Computed values

Q: What does MACE-MPA-0 (machine-learned potential) give for Sc4GaC2Sb [P-6m2]?
A: The bulk modulus is 84 GPa.

Task: estimate the DFT (PBEsol) result for Rb3KZnP2 [R3m].
Answer: bulk modulus 17 GPa

Task: estimate the MACE-MPA-0 (machine-learned potential) result for HfTiAuCu [P4mm].
Answer: bulk modulus 151 GPa

Q: What does PET-OMat-S (machine-learned potential) give for Co2IrPtAl12 [Pm]?
A: The bulk modulus is 98 GPa.

Task: estimate the DFT (PBEsol) result for Zr6AlCrO2 [Amm2].
Answer: bulk modulus 150 GPa

Q: What does DFT (PBEsol) give for InGa2Al2Sb5 [Cm]?
A: The bulk modulus is 50 GPa.

Q: What does DFT (r2SCAN) give for Y2VAsO8 [I-4m2]?
A: The bulk modulus is 141 GPa.

Q: What does DFT (r2SCAN) give for LaCu3 [P6_3/mmc]?
A: The bulk modulus is 75 GPa.

Q: What does DFT (PBEsol) give for AgIn2AsTe2 [I-4m2] (remark: doubtful: it relaxed to a cell whose proportions differ from the given one's by over 8%)?
A: The bulk modulus is 48 GPa.

Task: estimate the SG4 result for Ta3VN4 [P-6m2].
Answer: bulk modulus 357 GPa

Q: What does DFT (PBEsol) give for stishovite (SiO2)?
A: The bulk modulus is 294 GPa.
Experiment gives SiO2 (P42/mnm) a bulk modulus of 314 GPa (stishovite).

Q: What does MACE-MPA-0 (machine-learned potential) give for CoCu7 [P21/m]?
A: The bulk modulus is 137 GPa.

Q: What does DFT (PBEsol) give for SrGe2Sb2 [C2/m]?
A: The bulk modulus is 47 GPa.

Q: What does MACE-MPA-0 (machine-learned potential) give for BaLaZn2Si2 [P-3m1]?
A: The bulk modulus is 49 GPa.

Task: estimate the DFT (PBEsol) result for YZn2Ga2 [P4/nmm].
Answer: bulk modulus 88 GPa

Q: What does DFT (r2SCAN) give for chalcopyrite CdGeP2?
A: The bulk modulus is 74 GPa.